Simulation summary

β-gallium sesquioxide in C2/m, No. 12, point defect Na_Ga, 6-coordinate Ga site, mean Ga–O bond length 2.00 Å, spin-only moments 2 μB (charge +2) and 1 μB (charge +1)
functional: HISS
remark: such values missed their lab check
vertical emission energy for radiative electron capture at charge state +2: 2.93 eV

monoclinic ZrO2 in P21/c, W on Zr's site, charge -1, spin 3/2, about C1 symmetry, nucleus: W with 6 O at 2.03 to 2.23 Å, part of the defect and with the most spin
functional: r2SCAN on HSE06 geometries
Voronoi atomic spin population ρ: 2.156 electrons

SiO₂ on (001) silicon (model 3), Si atom (bonded to 1 H at 1.48 Å and 3 Si at 2.31 to 2.33 Å; bonded to the added H; 2.1 Å into the Si from the interface) at a Si vacancy with added 3 H (charge +1; 3.3 Å into the Si from the interface) in a stack
functional: r2SCAN ΔSCF on HSE06 geometries
remark: atoms' shifts narrowly missed their lab check; one small model of the interface; a final state kept from drawing electrons into an empty level; the frozen core made Si's shifts 12% too large in test molecules
Si 2p binding energy minus its mean over interior atoms of the silicon without the defect: 0.10 eV

regular Si-O bond near the interface of an orthorhombic HfO₂(100) film on amorphous SiO₂, 0.6 Å into the amorphous SiO2 from interface 1, total charge 0, reaction: among the atoms of Si-O + H2O, a step that breaks Hf-O, Hf-O and O-H and forms Hf-O and O-H
functional: RPBE
remark: one path at one site in one model; not checked against measurements
relative energy of the initial state (zero: separated neutral site and H₂O gas molecule): -0.48 eV
FS energy referenced to the separated reactants, neutral site and gas-phase H₂O: 1.12 eV

cobalt monosilicide (CoSi) in P2₁3, No. 198, isolated 1.75 nm thick (100) slab, ordered adsorption of 5.2 H atoms per nm² on the upper surface of a film 32 atomic layers thick, both surfaces ending in Co/Si and cut 0.87 Å above the next Co/Si layer, current flow at 300 K along the in-plane <100> direction that conducts less
functional: PBEsol on rescaled r2SCAN geometries
remark: not checked against measurements; functionals differ widely on its moments
ballistic conductance per unit width: 3.92 G₀/nm
conductance per unit cross-section in the ballistic limit: 0.173 ×10¹⁵ S/m²
conductance per unit cross section relative to bulk in the ballistic limit: 2.29
relative conductivity σ/σ_bulk (constant-τ approximation, same τ for both): 1.57
majority-spin fraction of the ballistic conductance: 44 %
ballistic conductance normalised by that of the bare film for the same transport direction: 0.877

luzonite Ga₀.₇₅Al₀.₂₅As in P4̄3m, No. 215, point defect Ru_Al, alloy with an ordered atomic arrangement
functional: DFT-HSE06
remark: unreliable, as a larger cell changes the relaxation energy greatly
reorganization energy for electron capture by the q = +1 defect: 0.19 eV
mean phonon energy of the q → q − 1 electron-capture transition with q = +1: 21 meV

wurtzite-structure ZnO with 25% of its cation sites occupied by Cd, (0001) film, equibiaxial strain -3%, one SQS realization, cell contents Zn₃₆Cd₁₂O₄₈
functional: DFT-r2SCAN
remark: not checked against measurements
lattice constant a: 3.230 Å
unit-cell edge c: 5.499 Å

reaction Mo((CH3)3CN)2Cl2* + Al* → Mo((CH3)3CN)2Cl* + AlCl* on Mo(110) precovered with 14.3 Al per nm², slab area 1.75 × 10⁻¹⁴ cm² per cell
functional: rev-vdW-DF2
remark: this method missed its lab check on clean surfaces' barriers; the clean surface was searched harder than the layer; the clean surface's cell may differ in width; the clean surface's value is doubtful
ΔE_TS relative to the clean surface (gas-phase reference for both): 3.34 eV

t-phase (P42/nmc) ZrO₂(100) capacitor with shorted top and bottom Ir(110) electrodes, 8 cation planes thick, clamped to the polar phase's lattice, pseudocubic indices, fourfold axis in the plane along the polar phase's long axis, fcc Ir strained to fit the film, abrupt single-domain model, at the wider of its two interfaces
functional: r2SCAN+rVV10
remark: not checked against measurements; the film reconstructed here
area-normalised count of contacts from film oxygen to electrode iridium: 7.5 per nm²
shortest distance from a film oxygen atom to an electrode iridium atom: 1.99 Å
mean contact distance d(O_film–Ir_electrode): 2.02 Å
area-normalised count of contacts from film zirconium to electrode iridium: 15.0 per nm²
shortest distance from a film zirconium atom to an electrode iridium atom: 2.84 Å
mean contact distance d(Zr_film–Ir_electrode): 3.18 Å

tetragonal P42/nmc HfO₂ with Sc and Mo substituting 6.25% and 3.12% of the cations, respectively, fully relaxed, single Hf₂₉Sc₂MoO₆₄ SQS
functional: DFT-HSE06
remark: not checked against measurements; the tetragonal cell is distorted, and is tetragonal only on average
direction-averaged optical permittivity: 4.48

subsurface interstitial N under the Al/Ni-terminated NiAl(110) surface, the most weakly bound atom of an adsorbed layer of 5.7 N atoms/nm² (4 per cell), with the others left on the surface, most stable site up to 2.15 Å deep
functional: rev-vdW-DF2
remark: this method missed its lab check on pure metals
relative energy (on-surface nitrogen taken as zero): 0.38 eV

zinc-blende Al₀.₇₅Sc₀.₂₅N co-doped with 8.33% Be on the cation sublattice and 8.33% O on the anion sublattice, fully relaxed, single Al₃₂Sc₁₂Be₄N₄₄O₄ SQS
functional: DFT-r2SCAN
remark: not checked against measurements
lattice constant a: 4.468 Å

carborundum (SiC) in P6₃mc, No. 186, substitutional Ni on the Si site at the C core of the vacancy Frank partial, 4H polytype, b = 1/4[0001], ξ along ⟨11-20⟩, faulted (0001) plane, lowest-energy core among those searched, 12.3 Å line length per defect
functional: DFT-r2SCAN
remark: this method missed its lab check in Si; the core shifts or is rebuilt, so it depends on the defects' spacing
dislocation binding energy for a Fermi level 0.57 eV above the valence band maximum, positive if attractive: 2.76 eV
dislocation binding energy for a Fermi level 1.74 eV above the valence band maximum, positive if attractive: 1.83 eV

InGaZnO₄ in the amorphous state, Ga atom (with a share of the trapped electrons; neighbours O at 1.83, 1.86 and 1.87 Å; nearest metal In at 2.75 Å; 1.43 Å from the defect) at an O vacancy with one H 4.0 Å away (charge -1; as H on metal; the missing O was bonded to 1 In, 1 Ga and 1 Zn; the metals nearest to the vacant site are Ga at 1.4 Å, In at 1.7 Å, Zn at 2.2 Å, Zn at 3.3 Å and In at 3.5 Å)
functional: LAK on r2SCAN geometries
remark: such values missed their lab check; a learned potential made the glass; metals trap two of the electrons, and in HSE06 such forms are almost never as stable as charge +1
C_Q (e²qQ/h) of ⁷¹Ga: -11.0 MHz
electric field gradient asymmetry parameter: 0.22

La atom occupying an W site in amorphous W₆₄B₂₀N₁₆, average over sites
functional: PBEsol on r2SCAN geometries
remark: not checked against measurements; a learned potential made the glass
substitutional formation energy referenced to bulk La and bulk W: 1.66 eV

wurtzite aluminium nitride, point defect Si_N, charge state +1, 2 unpaired electrons, free-carrier scattering neglected, defect concentration 1 × 10²⁰ cm⁻³
functional: r2SCAN + T-matrix and Boltzmann transport
remark: this method missed its lab check on dopants that give free carriers; leaves out scattering by the defect's spin or reorientation
mean rate of pure mass-difference scattering of phonons by defects at 2 THz: 0.031 ns⁻¹
mean rate of pure mass-difference scattering of phonons by defects at 3 THz: 0.17 ns⁻¹
mean rate of pure mass-difference scattering of phonons by defects at 4 THz: 0.58 ns⁻¹
mean rate of pure mass-difference scattering of phonons by defects at 6 THz: 4.3 ns⁻¹
mean rate of pure mass-difference scattering of phonons by defects at 8 THz: 15 ns⁻¹
mean rate of pure mass-difference scattering of phonons by defects at 12 THz: 8.7 ns⁻¹

near-interface V_N, SiO₂ on the polar faces of GaN, 5.9 Å into GaN from interface 2, N-face GaN (0001̄) / SiO₂, 4-fold Ga coordination
functional: DFT-HSE06
remark: one site in one model; a metastable level; not converged with the cell's size; this method missed its lab check
energy of the +3/+2 transition level relative to the valence-band edge of GaN: 0.56 eV
E_CBM(GaN) − ε(+3/+2): 2.65 eV
(+3/+2) charge transition level above the VBM of amorphous SiO₂: 1.63 eV
trap depth below the conduction band of amorphous SiO₂, +3/+2 transition: 5.84 eV

Ge(110), with one H on each top Ge atom, recoil ejection of H from the surface, kick along the outward normal to the H atom, which has 1 H-Ge bond to the surface and is outermost, 1.36 nm² cell at 0 K
functional: PBEsol on r2SCAN geometries
remark: the same calculation in r2SCAN missed its lab check on differences between elements' cohesive energies
E_removal (neutral H to infinite separation, unrelaxed): 3.14 eV

amorphous In-Ga-Zn-O (In:Ga:Zn = 1:1:4), Ga atom (bonded to 4 O; 3.86 Å from the defect) (the higher in coupling of 2 such) at an O vacancy with one H 3.0 Å away (charge -1; as H on metal; the missing O was bonded to 1 In and 2 Zn; the metals nearest to the vacant site are In at 1.5 Å, Zn at 1.7 Å, Zn at 2.6 Å, Ga at 3.1 Å and Zn at 3.1 Å)
functional: LAK on r2SCAN geometries
remark: such values missed their lab check; a learned potential made the glass; metals trap two of the electrons, and in HSE06 such forms are almost never as stable as charge +1
C_Q (e²qQ/h) of ⁷¹Ga: -14.8 MHz

amorphous In-Ga-Zn-O (In:Ga:Zn = 2:3:1), In atom (with a share of the trapped electrons; neighbours O at 2.11, 2.18 and 2.21 Å; nearest metal Ga at 2.63 Å; 3.56 Å from the defect) at interstitial H (charge -1; as a hydroxyl; nearest metals Zn at 2.3 Å, Zn at 2.4 Å, Ga at 2.5 Å, Ga at 2.6 Å and Zn at 2.7 Å)
functional: DFT-r2SCAN
remark: such values missed their lab check, which had only other elements; a learned potential made the glass; metals trap two of the electrons, and in HSE06 such forms are almost never as stable as charge +1
C_Q (e²qQ/h) of ¹¹⁵In: -330 MHz
electric field gradient asymmetry parameter: 0.46

amorphous In-Ga-Zn-O (In:Ga:Zn = 3:2:1), O atom (bonded to 2 In and 1 Ga; 1.95 Å from the defect) at interstitial H (charge -1; as a hydroxyl; nearest metals Ga at 2.4 Å, In at 2.8 Å, In at 3.0 Å, In at 3.2 Å and Ga at 3.2 Å)
functional: DFT-r2SCAN
remark: such values missed their lab check; a learned potential made the glass; it may ionize in a larger cell; metals trap two of the electrons, and in HSE06 such forms are almost never as stable as charge +1; includes a lasting rearrangement of the glass
C_Q (e²qQ/h) of ¹⁷O: 3.77 MHz
electric field gradient asymmetry parameter: 0.48

vapor-phase conversion of ScBr₃ and SiH₂Cl₂ into ScHBr₂ and SiHBrCl₂ by exchange of ligands
functional: ωB97X-D3(BJ)
length of the newly formed Sc–H bond in the first product: 1.78 Å
BO_Mayer(Sc–H) of the new bond in product 1: 0.97
Sc Hirshfeld charge (first product): 0.65 e
Si-Br distance (new bond, second product): 2.19 Å
second-product Mayer bond order for the newly created Si–Br bond: 1.21
Hirshfeld charge at the Si center of the second product: 0.33 e

amorphous GeO2, one He atom, at one cell's lowest site, centred 3.21 Å from the nearest atom of the undisturbed glass, closest contact He to O 3.21 Å, at rest
functional: r2SCAN+rVV10
remark: a learned potential made the glass
highest harmonic normal-mode frequency of the gas species with the glass network fixed: 80 1/cm

cubic BAs in F-43m, As on B's site next to interstitial H, charge 0, C3v symmetry, local vibrational mode: the 2nd highest of 2, a bend or wag of H across its bond to As, 2-fold degenerate
functional: HSE06 at r2SCAN's lattice
harmonic frequency calculated in the 64-atom host supercell with one k-point: 1012 1/cm

indium zinc oxide (amorphous, 2 In per 1 Zn), O atom (neighbours In at 2.12 Å (which has 5 O), In at 2.18 Å (6 O), In at 2.22 Å (5 O), In at 2.23 Å (6 O); 2.38 Å from the defect) at an O vacancy (charge +2; the missing O was bonded to 3 In and 1 Zn; nearest metals Zn at 1.9 Å, In at 2.1 Å, In at 2.4 Å, In at 2.9 Å and In at 3.3 Å), 1 eV broadening applied, energy calibrant: measured ZnO peak
functional: r2SCAN with half a core hole
remark: such values missed their lab check; a learned potential made the glass; includes a lasting rearrangement of the glass
O K-edge onset energy (σ = 0.25 Mb): 531.29 eV
center of gravity of the O K-edge absorption from 528 to 548 eV: 538.31 eV
O K-edge XAS peak position (1st of 2 peaks): 533.4 eV
E_peak (O K-edge XAS, 2nd of 2 peaks): 538.8 eV

clean Rh(111), band of the up-and-down vibration of H bonded to three Rh (mixed with the in-plane vibration of H bonded to three Rh; 3 modes per cell) at the reacting site before the step SiH3* → SiH2* + H* (earlier: SiH4 dissociates at its bond to H), computational cell 1.0 nm² in area
functional: DFT-PBEsol
remark: such values missed their lab check in r2SCAN+rVV10; two H had left the Si atom beforehand, which the equation doesn't show
intensity-weighted centroid of the harmonic frequencies: 1228 1/cm

an extra Ni atom in amorphous La2Si2O7, charge 0, mean over cells
functional: HSE06 on r2SCAN geometries
remark: not checked against measurements; a learned potential made the glass
E_m for migration 10 Å away from the lowest-energy site: 1.87 eV

OH-terminated α-cristobalite SiO₂(101) (4.9 single silanols/nm²), etch step (*NH)(*O)2SiF + H2O(g) → (*O)2SiF(OH)···*NH2 (H2O adding across the Si-N back bond; NH in place of one of the site's O neighbours), periodic surface cell, 1.63 nm² in area
functional: r2SCAN+rVV10
zero-point energy contribution to the activation energy from the adsorbed state: -0.09 eV
ZPE correction to E_TS (referenced to separated reactants): 0.01 eV
ΔZPE_ads (before reaction): 0.1 eV
reaction ZPE change, ΔZPE_rxn (product minus separated reactants): 0.17 eV

transition state of the aqueous hydrolytic cleavage of Hf-O in Hf(OH)₃-OHf(OH)₃ (HfO₂ model cluster), no further explicit waters, etchant at 1 mol/L, hydrolysis; at this point: Hf-O breaks
functional: B3LYP-D4/C-PCM
length of the Hf–O bond to the leaving group: 3.352 Å
abs(ν_imag): 34 1/cm

bare Pt(111), C atom (in CH3Ga; bonded to 3 H and Ga) of reacted GaMe3 (split into CH3Ga (on Pt) and 2 × CH3 (on Pt)), coverage 0.94 per nm²
functional: r2SCAN ΔSCF on r2SCAN+rVV10 geometries
remark: not checked against measurements; other products may be lower
work-function-corrected C 1s BE shift (adsorbate-free surface Φ added) relative to C coordinated to 3 H and one Ga in trimethylgallium (TMG) vapor: -0.21 eV
initial-state part of the C 1s shift (relative to C bonded to 3 H and Ga in gaseous GaMe3, after adding the adsorbate-free surface's work function): 1.92 eV
final-state (screening) part of the C 1s shift (relative to C bonded to 3 H and Ga in gaseous GaMe3, after adding the adsorbate-free surface's work function): -2.13 eV

gaseous Hf(NHtBu)(OMe)3⁻, doublet, anion of: (tert-butylamido)trimethoxohafnium
functional: ωB97X-D3(BJ)
remark: the ion is at best metastable
maximum O–Hf–O valence angle: 158 deg

gaseous FeI(CO)3, name: tricarbonyliodoiron
functional: binary-encounter-Bethe (BEB) theory on G0W0 levels//ωB97X-D3(BJ)
remark: not checked against measurements; a ground state's spin is unsure
electron-impact ionization rate constant (Maxwellian EEDF, T_e = 2 eV): 7.9e-16 m³/s
electron-impact ionization rate constant (Maxwellian EEDF, T_e = 3 eV): 5e-15 m³/s
electron-impact ionization rate constant (Maxwellian EEDF, T_e = 5 eV): 2.7e-14 m³/s
electron-impact ionization rate constant (Maxwellian EEDF, T_e = 10 eV): 1.2e-13 m³/s